Computed values

## Au2CaSi2 (I4/mmm, no. 139)
PET-OMat-S (machine-learned potential) results
formation energy per atom: -0.50 eV per atom

## Mg3CaSr2 (P4/mmm, no. 123)
GGA-PBEsol results
formation energy per atom: -0.07 eV per atom

## Ni2CoCr (P4/mmm, no. 123)
r²SCAN results
formation energy per atom: 0.12 eV per atom

## Ti2CuRu (Fm-3m, no. 225)
GGA-PBEsol results
formation energy per atom: -0.37 eV per atom

## In3Al4P4Sb3 (R3m)
GGA-PBEsol results
formation energy per atom: -0.18 eV per atom

## TaLaSr2O6 (C2/m, no. 12)
AM05 results
formation energy per atom: -3.19 eV per atom

## Li2SrGeS4 (I-42m)
HSE results
formation energy per atom: -1.36 eV per atom

## Cu2Ti (Fd-3m, no. 227)
GGA-PBEsol results
formation energy per atom: -0.03 eV per atom